Calculated properties

- wurtzite AlN (P63mc), Ag on Al's site, net spin 1 μB at charge -1 and 0 μB at charge -2: DD-r2SCAN (remark: the carrier changes its orbital on the way; such barriers missed their lab check, and real ones can be far lower) ΔE$_b$ for h⁺ capture (Marcus), initial charge state -2 1.86 eV
- rock salt Al0.67Sc0.33N with As on 2.08% of the anion sites, stress-free, one quasi-random Al32Sc16N47As cell: r2SCAN+rVV10 (remark: not checked against measurements) a-axis lattice parameter 4.245 Å
- gallium zinc oxide (amorphous, 2 Ga per 1 Zn), Ga atom (bonded to 4 O at 1.80 to 1.89 Å), sample 5, generated by quenching, no defect introduced: r²SCAN (remark: such values missed their lab check; a learned potential made the glass; the sign means little, as η is near 1) C_Q(⁷¹Ga) -15.9 MHz, quadrupolar asymmetry parameter η$_Q$ 0.92
- ZrO$_2$($\bar{1}$11) (monoclinic, hydroxylated, 4.5 bridging OH/nm²), band of the Hf-O stretch of O bonded to Hf and two Zr (one mode per cell) at the reacting site after the step O-H* + HfCl4 → O-HfCl3* + HCl, cell area 1.3 nm²: GGA-PBEsol (remark: not checked against measurements; the product may have lower forms) absolute IR intensity A per cell (E-field perpendicular to the surface) 100 km/mol
- chlorine-covered silicon (001)-2×1 surface containing rebonded SB steps, reaction PH3(g) + Cl* → PH2* + HCl(g) (exchange with a surface group; the two bonds swap partners) at a surface Si atom that is rebonded to a step, 4.73 nm² surface cell: rev-vdW-DF2//r2SCAN+rVV10 (remark: not checked against measurements; a higher saddle may lie on the way; the saddle covers only a later part of the step; the saddle covers only part of the step) activation energy of the reverse reaction starting from the adsorbed products 0.09 eV
- 4H-SiC (P6$_3$mc, no. 186), pair made of a carbon antisite on the silicon site and a vanadium-on-silicon substitution, 4H, q = 0, S = 1/2, Si(k)–Si(k) sites, approx. C1 symmetry: r2SCAN on HSE06 geometries total carbon spin population -0.04 electrons, total silicon spin population 0.07 electrons, total vanadium spin population 0.97 electrons
- SiH2Cl adsorbed on Si-terminated Mo3Si(110) precovered with 5.9 I per nm², 1.35 nm² cell: optB88-vdW//rev-vdW-DF2 (remark: the same calculation in rev-vdW-DF2 missed its lab check on clean surfaces) energy of formation from SiH$_4$(g), HCl(g) and H$_2$(g) -0.34 eV, shift in adsorption energy vs. the clean surface (positive if weaker) 1.59 eV
- gaseous Fe(dmbd)(CO)2, name: dicarbonyl(2,3-dimethylbutadiene)iron: binary-encounter-Bethe (BEB) theory on Hartree-Fock orbitals with an ωB97M-V threshold (remark: not checked against measurements; a ground state's spin is unsure) total ionization cross section at an incident electron energy of 8 eV 0.151 Å², total ionization cross section at an incident electron energy of 10 eV 0.879 Å², total ionization cross section at an incident electron energy of 12 eV 1.62 Å², total ionization cross section at an incident electron energy of 15 eV 2.93 Å²
- beta-Ga$_2$O$_3$ (C2/m, no. 12), nearest-neighbor Li$_{Ga}$–H$_{i}$ pair, charge 0, spin 1/2, on the Ga site with 4 O at a mean 1.84 Å, about C1 symmetry, nucleus: Ga with 4 O at 1.82 to 1.89 Å, 1.89 Å from the atom with the most spin: HSE ∫(ρ↑ − ρ↓) dV over the atom's Voronoi cell -0.006 electrons, integrated s spin density inside the atomic PAW sphere -0.005 electrons, p-orbital spin population in the atom's PAW sphere -0.010 electrons, d-projected spin magnetization within the atom's PAW sphere 0.005 electrons
- formation of C$_2$H$_5$* and I* from CH$_3$CH$_2$I* on the Ru(0001) slab with Cp preadsorbed at a surface density of 1.9 nm⁻², surface cell area 1.59 nm²: rev-vdW-DF2 (remark: further bonds break past the saddle) stretched C-I bond length in the TS geometry (bond breaking) 2.71 Å, imaginary frequency of the transition state (magnitude, rigid slab) 67 cm⁻¹, Q$_{ads}$^TS (Bader, net) -0.14 e, ΔZPE‡ (forward) -0.08 eV
- amorphous indium gallium zinc oxide with an atomic ratio of In:Ga:Zn = 1:1:4, Zn atom (bonded to 4 O; 3.74 Å from the defect) at an O vacancy with one H 4.2 Å away (charge -1; as H on metal; the missing O was bonded to 4 Zn; the metals nearest to the vacant site are Zn at 1.5 Å, Zn at 1.7 Å, In at 2.1 Å, Zn at 2.7 Å and Zn at 3.3 Å): LAK on r2SCAN geometries (remark: such values missed their lab check; a learned potential made the glass; it may ionize in a larger cell; metals trap two of the electrons, and in HSE06 such forms are almost never as stable as charge +1) ⁶⁷Zn quadrupole coupling constant (C_Q) -15.0 MHz
- interstitial Si near the interface of HfO2/SiO2 on Si(001), 2.5 Å into the amorphous HfO2 from interface 2, the first interface of SiO2 with HfO2, bonded to 1 Hf + 3 O at charge +2, bonded to 1 Hf + 3 O at charge 0, Fermi level at the VBM of Si, against Si: r²SCAN (remark: one site in one model; not converged with the cell's size; not checked against measurements) ΔE$_f$, charge state 0 2.21 eV
- Ti on Si's site with added H near the interface of nitrided SiO2 on the polar faces of 4H-SiC, 3.1 Å into the 4H-SiC from interface 1, the Si face, (0001), of 4H-SiC against nitrided SiO2: HSE (remark: one site in one model; a metastable level; its depth differs with its charge; not checked against measurements) position of the +1/0 charge transition level relative to the valence-band maximum of 4H-SiC 1.61 eV, position of the 0/-1 charge transition level relative to the valence-band maximum of 4H-SiC 1.30 eV
- monoclinic-phase Hf$_{0.5}$Zr$_{0.5}$O$_2$ (P21/c) with 1.56% of anion sites occupied by N and 1.56% by F, no applied stress, one SQS realization with cell contents Hf$_{16}$Zr$_{16}$O$_{62}$NF: HSE06 on r2SCAN+rVV10 geometries (remark: not checked against measurements) ΔE relative to the polar Pca2_1 phase -68.7 meV per formula unit
- hydroxylated wz-ZnO(0001) (5.6 μ-OH nm⁻²), surface Zn atom (bonded to 3 O, and to N of the adsorbate; 1.0 Å below the adsorbate-free surface's top heavy atom) beside intact adsorbed HfCp(NMe2)3, coverage 0.92 × 10¹⁴ cm⁻²: r2SCAN on r2SCAN+rVV10 geometries (remark: the slab has an unscreened polarization field; partly dissociated, with a bond stretched by over 18%; a bond of the surface opens; less sure, as electrons probably drifted into a level that the hole pulls down) Bader charge of Zn with the core hole (hole charge included) 1.81 e
- freestanding (100) film of cubic-phase CeO$_2$ (fluorite, space group Fm-3m) with a thickness of 6 cation layers, adsorbate density 3 HF/29 Å² on each face: one-shot HSE06 on r2SCAN+rVV10 orbitals and geometries (remark: not checked against measurements) surface energy (mean of both faces, relative to the crystal and free HF at 0 K) -1.10 J/m², energy relative to bulk fluorite (cubic, Fm-3m) and molecular HF at 0 K -336.0 meV per cation, average adsorption energy E$_{ads}$ per HF molecule, referenced to the clean slab (negative if favourable) -1.597 eV
- amorphous In-Ga oxide (In:Ga = 1:2), O atom (bonded to 3 In and 1 Ga at 1.84 to 2.53 Å), defect-free, quenched sample 4: HSE06 on r2SCAN geometries (remark: such values missed their lab check; a learned potential made the glass) NQCC C_Q for ¹⁷O -1.73 MHz
- ordered Hf$_{0.5}$Zr$_{0.5}$O$_2$ (Pc, no. 7), nearest-neighbor Al$_{Hf}$–Si$_{Hf}$ pair, defect with net charge -1 in the polar orthorhombic polymorph, (001) planes occupied alternately by hafnium and zirconium: r²SCAN Bader charge of one O atom 4.4 Å from the defect center -1.28 e, Bader charge of one O atom 4.8 Å from the defect center -1.26 e, Bader charge of one Hf atom 5.9 Å from the defect center 2.65 e
- wurtzite GaN (P63mc), Ca on Ga's site next to Mg on Ga's site, in its lowest form at each charge: DD-r2SCAN (remark: not checked against measurements) lowest principal value of the force dipole tensor at defect charge q = -1, Fermi level at the top of the valence band (positive when it dilates the crystal) 15.2 eV, intermediate principal value of the force dipole tensor (elastic dipole, positive for dilation of the crystal) in the -1 charge state, E$_F$ at the valence band top 19.4 eV, most positive principal value of the elastic dipole tensor for charge state -1, Fermi level pinned at the VBM (positive for an expansive defect) 19.7 eV
- Mg diffusion along the Σ9 (221)[1-10] symmetric tilt grain boundary in fcc Cu: RPBE (remark: the same calculation in r2SCAN missed its lab check) activation energy for diffusion along [1$\bar{1}$0] (including any defect formation energy) 0.72 eV, activation energy for diffusion along [11$\bar{4}$] (including any defect formation energy) 1.14 eV
- aqueous cleavage of the Si-N bond of SiCl(OH)2-NHSiH3 (a cluster model of nitride with leftover Cl) by OH⁻ with N(CH3)4⁺, 3 additional explicit water molecules, 1 M preassociated etchant, alternative associative pathway, not the lowest path found: LC-ωPBE-D3(BJ)/SMD//B3LYP-D4 (remark: this method missed its lab check; ωB97M-V's Si-N barriers are far below those from measured etch rates) free energy of activation ΔG$_{act}$ (25 °C, max. rise from reactants or any prior minimum) 71.4 kJ/mol
- the gas-phase ligand exchange RuCl2(CO)3 + SiH3N(CH3)2 → Ru(N(CH3)2)Cl(CO)3 + SiH3Cl: collision-limit rate theory on CCSD(T)//ωB97X-D3(BJ) (remark: not checked against measurements; no saddle was found, and the real rate may be far lower; the pair may be trapped as a complex) base-10 logarithm of an upper limit to the limiting high-pressure rate constant k$_∞$ in cm³ molecule⁻¹ s⁻¹ at 100 °C -9.5, base-10 logarithm of an upper limit to the limiting high-pressure rate constant k$_∞$ in cm³ molecule⁻¹ s⁻¹ at 200 °C -9.5, base-10 logarithm of an upper limit to the limiting high-pressure rate constant k$_∞$ in cm³ molecule⁻¹ s⁻¹ at 300 °C -9.5, base-10 logarithm of an upper limit to the limiting high-pressure rate constant k$_∞$ in cm³ molecule⁻¹ s⁻¹ at 400 °C -9.6
- the product complex of the gas-phase ligand exchange MoH2(O)Cl2 + AlH3 → MoH3(O)Cl + AlH2Cl, singlet: ωB97X-D3(BJ) (ωB97X-V for some structures) entropy difference ΔS vs. free reactants (298 K, 1 bar) -148.7 J/(mol K)
- NH$_2$/NH-terminated β-Si$_3$N$_4$(0001) (6.0 NH$_2$/nm², 6.0 NH/nm²), etch step (*N)2(*NH)Ti(NH2) + HF(g) + H2O(g) → (*N)2(*NH)TiF + H2O(g) + NH3(g) (HF replacing NH2, with H2O as the proton's relay; Ti in place of the reacting Si atom), 1.50 nm² surface cell: RPBE//r2SCAN+rVV10 (remark: not checked against measurements; a proton is already shared or passed in the adsorbed state) ΔE$_{ads}$ of the co-adsorbed reactant pair (negative if favorable) -1.03 eV